DFT results

1. a-In-Zn-O (cation ratio In:Zn = 2:1), In atom (with a share of the trapped electrons; neighbours O at 2.14, 2.14, 2.16 and 2.16 Å; nearest metal In at 2.80 Å; 3.5 Å from the defect) at interstitial H (charge -1; as a hydroxyl; nearest metals In at 2.5 Å, In at 2.8 Å, In at 2.8 Å, In at 3.1 Å and In at 3.4 Å): HSE06 ΔSCF on r²SCAN geometries (remark: not checked against measurements; a learned potential made the glass; metals trap two of the electrons, and in HSE06 such forms are almost never as stable as charge +1; includes a lasting rearrangement of the glass; without the cell's charged background, about 0.2 eV higher per unit of positive charge) In 3d core-level binding energy shift relative to the In average in the defect-free film -0.50 eV
2. V₃CP in Cmcm, r2SCAN-relaxed structure, a < c < b: HSE06 average carrier speed at the Fermi level 4.13 ×10⁵ m/s
3. gaseous ScH2(NH2), name: amidodihydridoscandium: binary-encounter-Bethe (BEB) theory on Hartree-Fock orbitals with an ωB97M-V threshold (remark: not checked against measurements; Hartree-Fock's electronic state may differ from DFT's) electron-impact TICS at 70 eV 7.49 Å², electron-impact TICS at 100 eV 7.15 Å², electron-impact TICS at 200 eV 5.57 Å², electron-impact TICS at 500 eV 3.25 Å², electron-impact TICS at 1000 eV 1.97 Å²
4. decomposition of surface-bound SiBrCH₃ to surface-bound CH₃ and SiBr on silicon-terminated C54-TiSi₂(111): harmonic transition-state theory on rev-vdW-DF2 (remark: this method missed its lab check on barriers) log10 kf(200 °C) in s⁻¹ -1.1, log10 kf(300 °C) in s⁻¹ 1.3, log10 kf(400 °C) in s⁻¹ 3.1
5. α-cristobalite SiO2(101) with 4.9 single silanols per nm², surface O atom (bonded to Si, and to Mo of the adsorbate; 0.5 Å below the adsorbate-free surface's top heavy atom) beside the adsorbed product of the step O-Mo(NtBu)2(NMe2)* + NH3 → O-Mo(NtBu)2(NH2)* + HNMe2 (earlier: Mo(NtBu)2(NMe2)2 binds at O-H and loses NMe2 as HNMe2), coverage 0.61 per nm²: HSE06 ΔSCF on r²SCAN+rVV10 geometries (remark: its lab check passed, but had no case like this; the product may have lower forms) O 1s XPS peak position on a binding-energy scale zeroed at the adsorbate-free surface's vacuum level and calibrated with one measured line 536.71 eV, O 1s relative binding energy (substrate line set to zero) -1.24 eV
6. bond scission of adsorbed CF₂O that gives CF₂* and O* on cobalt (0001): rev-vdW-DF2 (remark: not checked against measurements) ΔrE for separately adsorbed species -0.31 eV
7. parallel bilayer of SnSe2 on GaSe midway between AbbA BcA and AbbA CaB stacking, stacking sequence read from the bottom up, capital letters denote anions, lattice-matched by strain: rev-vdW-DF2 (remark: not checked against measurements) electrostatic potential offset between vacuum plateaus (top minus bottom) -76.7 mV
8. gaseous TiCl3(NHMe), name: trichloro(methylamido)titanium: ωB97M-V//ωB97X-D3(BJ) (remark: the ion is at best metastable) cation relaxation energy (E_relaxed − E_neutral geometry) -0.66 eV
9. gas-phase decomposition of the C₇F₈⁻ anion to CF₃⁻ and neutral C₆F₅, parent molecule: octafluorotoluene: ωB97M-V//ωB97X-D3(BJ) (remark: not checked against measurements) reaction energy for dissociation at 0 K 3.67 eV
10. [Hf(C₃H₂O₄)(H₂O)₆]2+ in water, square antiprismatic, singlet, ligand bound by 2 carboxyl O; ligand, in any protonation state: malonate: ωB97M-V/SMD//B3LYP-D4 with no outer waters HOMO level -10.309 eV, lowest unoccupied molecular orbital (LUMO) energy (state may be diffuse) 0.320 eV, continuum solvation energy -1144.8 kJ/mol, electric dipole moment with respect to the center of mass 28.84 D
11. MgH(NH₂) → MgH + NH₂ (gas phase): CCSD(T)//ωB97X-D3(BJ) (remark: not checked against measurements) bond cleavage energy at 0 K 3.66 eV
12. glassy InGaZnO₄, In atom (with a share of the trapped electrons; neighbours O at 2.16, 2.23, 2.32 and 2.39 Å; nearest metal Ga at 3.30 Å; 3.45 Å from the defect) at interstitial H (charge -1; as a hydroxyl; nearest metals Ga at 2.4 Å, Ga at 2.5 Å, Ga at 2.7 Å, In at 2.8 Å and Ga at 2.9 Å): LAK ΔSCF on r²SCAN geometries (remark: not checked against measurements; a learned potential made the glass; it may ionize in a larger cell; metals trap two of the electrons, and in HSE06 such forms are almost never as stable as charge +1; without the cell's charged background, about 0.2 eV higher per unit of positive charge) In 3d core-level binding energy shift relative to the In average in the defect-free film -1.15 eV
13. near-interface V_O for SiO₂ on the polar c-plane faces of 4H-SiC, depth 4.0 Å in a-SiO₂ from interface 1, on Si-face 4H-SiC (0001), site with 2 Si bonds: HSE06 (remark: one site in one model; this method missed its lab check) isotropic 29Si hyperfine parameter at the most spin-polarized atom in charge state +1 -1263.6 MHz
14. Ge in Fd3̄m, ordered alloy formed by replacing 1 out of every 16 Ge atoms with Pb, electrically neutral F4̄3m cell of Ge₁₅Pb, tensile test along [111], fully relaxed apart from the imposed strain: HSE06 on r²SCAN geometries (remark: on a coarse k-mesh that may miss the band edges) HOMO–LUMO gap at the maximum r2SCAN stress (zero if the dopant introduces carriers) 0.00 eV
15. Ga3≡N• dangling bond near the Al₂O₃/GaN(0001) interface, 1.1 Å into the GaN from interface 2, the N face, (000-1), of GaN against Al2O3, total charge 0, reaction: N• + H2 → N-H + H: r2SCAN (remark: one path at one site in one model; the start was held apart, and is no minimum; the released atom ends up bonded, not free; a doubtful saddle; no saddle lies above both ends; not checked against measurements) ETS − EIS 0.00 eV
16. ZnO in P63mc, slip by 1/3[1-100] on (0001), in the glide set, with 10×10²⁰ free holes per cm³: LDA on r²SCAN geometries (remark: not checked against measurements) γus (normal relaxation only) 1034 mJ/m², generalized stacking fault energy (GSFE) at the end of the slip path, relaxed only normal to the fault plane 51.0 mJ/m²